DFT results

Ag4Cl2IBr (No. 40) by PET-MAD-S 1.6 (machine-learned potential) → ΔEf -0.53 eV per atom
Hg2Zn2SeTe3 (P-4m2) by MACE-MPA-0 (machine-learned potential) → lowest q = 0 optical phonon frequency ν_opt (minus sign if imaginary) 21.95 cm⁻¹
TaNbIr6 (P-6m2) by DFT-PBEsol → ΔEf -0.65 eV per atom
AuAg2Pt3Mg6Ba3 (No. 42), biaxial ε∥ = +3%, (010) plane by r²SCAN+SOC (remark: doubtful: the average over energy may be far from the value at the Fermi level itself, and can even change the other way) → mean density of states in a window of roughly ±0.4 eV centred on EF 0.420 states/eV per atom
C2H8NO2P (P21/c) by r²SCAN+D3(BJ) → ΔEf -0.67 eV per atom
Fe4V3 (No. 139), biaxial ε∥ = -1%, (001) plane by DFT-PBEsol (remark: doubtful) → computed E_gap 0.00 eV
ZnCd3S3Te (No. 156), [11-20] axis strained uniaxially by +2% by DFT-r2SCAN → avg. transverse strain εT -0.681 %
C12H14Ru (No. 19) by r²SCAN+D3(BJ) (remark: without LO-TO splitting) → highest Γ-point phonon frequency 3198 cm⁻¹
Pd4MgO8 (No. 166) by DFT-r2SCAN → volume 12.4 Å³/atom
Ni8Pt2Co (No. 12), biaxial ε∥ = -0.5%, (010) plane by PBEsol+DMFT → largest local d moment surviving at long times in the paramagnet 1.453 Bohr magnetons, largest equal-time local magnetic moment of any d shell 1.820 Bohr magnetons, m*/m_band 2.541
Al4Pd3AgCa2 (No. 115) by DFT-PBEsol → volume 18.9 Å³/atom
Al7P2Bi3Sb2 (No. 8) by DFT-HSE06 → computed lowest direct bandgap 0.748 eV